Computed values

crystal, system, theory, remark, result
A-La2O3, "Y–H complex (Y_{La}–H_{i}), defect charge of +1", r2SCAN meta-GGA, -, "QTAIM charge of a single O atom 1.7 Å away from the defect centre -1.40 e; QTAIM charge of a single O atom 1.9 Å away from the defect centre -1.40 e; QTAIM charge of a single O atom 2.2 Å away from the defect centre -1.39 e; QTAIM charge of a single O atom 2.7 Å away from the defect centre -1.45 e; Bader charge on a single O atom at 2.9 Å from the defect centre, the lower of 2 distinct values there -1.45 e; O QTAIM charge (single atom, 2.9 Å from the defect centre, higher-valued of 2 site types there) -1.38 e"
amorphous Ga-Zn mixed oxide with a molar Ga-to-Zn ratio of 5:1, "O atom (neighbours Ga at 1.83 Å (which has 4 O), Ga at 1.87 Å (4 O), Ga at 1.99 Å (5 O)), quenched structure 4, no defects, broadening of 1 eV, energy axis shifted so the ZnO peak matches experiment", LAK with a full core hole on r²SCAN geometries, not checked against measurements; a learned potential made the glass, absolute height of the 1st of 5 peaks in the oxygen K-edge absorption spectrum 1.01 Mb; maximum cross-section σ_max of O K-edge absorption peak 2 of 5 0.99 Mb; O K-edge XANES peak cross-section (peak 3 of 5) 0.68 Mb; photoabsorption cross-section σ at O K-edge peak 4 of 5 0.71 Mb; photoabsorption cross-section σ at O K-edge peak 5 of 5 0.44 Mb
WF adsorbed on Si-terminated tetragonal WSi2(112) precovered with 9.6 O per nm², 1.24 nm² cell, r²SCAN+rVV10//rev-vdW-DF2, the same calculation in rev-vdW-DF2 missed its lab check on clean surfaces; the surface itself rearranges; the layer rearranges into a lower form than its reference; an adsorbed state may be short-lived; the search may have missed a lower arrangement of the layer; may include a further rebuilding of the surface, formation energy referenced to solid W and gas-phase HF and H2 -0.49 eV; ΔΔE_ads vs. clean surface (positive = weaker binding) 0.42 eV
beta-Ga2O3, "Cl–Li complex (Cl_{O}–Li_{Ga}), charge +1, spin 1, on the Ga site with 4 O at a mean 1.84 Å and the O site with 3 Ga at a mean 1.91 Å, about Cs symmetry, nucleus: Li with 3 O at 1.78 to 1.84 Å and 1 Cl at 2.24 Å, part of the defect, 1.84 Å from the atom with the most spin", r²SCAN on HSE06 geometries, -, isotropic HFCC of ⁷Li -4.61 MHz; anisotropic ⁷Li hyperfine constant b (A∥ = a + 2b) 1.77 MHz; nuclear quadrupole coupling constant of lithium-7 -0.30 MHz; Voronoi spin population of the atom -0.011 electrons